At the RPBE on r2SCAN geometries level, Au on N's site in MoN (space group Pnma) (rich limits set by the pure elements or spontaneous vacancies, ignoring other compounds) (remark: not checked against measurements; the perfect host can distort, which makes this less sure) shows a solution energy (Mo-rich, Au from bulk Au) of 5.94 eV and a solution energy (N-rich, Au from bulk Au) of 6.38 eV. At the hybrid DFT (HSE06) level, a Mg-for-Hf substitution next to a vacancy on the O sublattice (MgHf–VO) in ordered Hf$_{0.5}$Zr$_{0.5}$O$_{2}$ (space group Pc) (ordered alloy, lowest-energy configuration for each charge state) (remark: the supercell may bias an open shell's anisotropy; not checked against measurements) shows a lowest principal value of the elastic dipole (positive if it expands the crystal) (charge -1, Fermi level at the valence band top) of -3.6 eV, a middle principal value of the elastic dipole (positive if it expands the crystal) (charge -1, Fermi level at the valence band top) of 2.0 eV and a highest principal value of the elastic dipole (positive if it expands the crystal) (charge -1, Fermi level at the valence band top) of 4.2 eV. According to DD-r2SCAN, a F-for-O substitution next to a vacancy on the O sublattice (FO–VO) in alpha-quartz SiO$_{2}$ (μ$_{tot}$(q = 0) = 1 μB, μ$_{tot}$(q = -1) = 0 μB, q = 0 in a metastable atomic configuration) (remark: it has rearranged away from the named sites; such values missed their lab check) has a relaxation energy (charge 0, from the geometry of charge -1) of 2.81 eV and a relaxation energy (charge -1, from the geometry of charge 0) of 3.54 eV. At the DFT (PBEsol) level, GB diffusion of Zn in fcc Rh, Σ9 (221)[1$\bar{1}$0] symmetric tilt boundary (remark: the same calculation in r2SCAN missed its lab check) shows a segregation energy from its most stable site in bulk Rh (negative if bound) of -0.12 eV. At the LAK on r2SCAN geometries level, heavily doped Si (Fd-3m) with Ti substituting for 0.781% of the host atoms (3.9×10²⁰ cm⁻³) (periodically repeated neutral dopants, lattice constants fixed at the undoped r2SCAN values, no SOC) (remark: not checked against measurements) shows a number of free carriers per dopant in the host's bands of 0.00. At the hybrid DFT (HSE06) level, a vacancy of O next to interstitial H in hexagonal La2O3 (space group P-3m1) (charge -3, spin 1, on the O site with 4 La at a mean 2.39 Å, about C3v symmetry, nucleus: La with 7 O at 2.34 to 2.76 Å, 4.02 Å from the atom with the most spin, mean of 6 alike) (remark: hardly checked against measurements for such a metal; not fully relaxed; the orbital term is left out, and may be large; the isotropic part lacks core polarization) shows a principal ¹³⁹La hyperfine value (smallest in size) of 2.67 MHz, a principal ¹³⁹La hyperfine value (middle in size) of 2.88 MHz and a principal ¹³⁹La hyperfine value (largest in size) of 3.15 MHz. At the r2SCAN on HSE06 geometries level, Pt on Ti's site in rutile TiO2 (space group P42/mnm) (charge +1, spin 1/2, about C1 symmetry, nucleus: O with 3 Ti at 1.92 to 2.05 Å, 2.77 Å from the atom with the most spin) shows a net spin on the atom (in its Voronoi cell) of 0.016 electrons. According to r2SCAN+rVV10, the etch step (*Si)(*SiH)2SiH + F2(g) → (*Si)(*SiH)2SiF + HF(g) (F2 replacing H) on Si(110) with a monolayer of H (one on each outermost Si atom) (simulation box with 1.25 nm² in-plane area) has a length of the new Si-F bond in the product of 1.62 Å.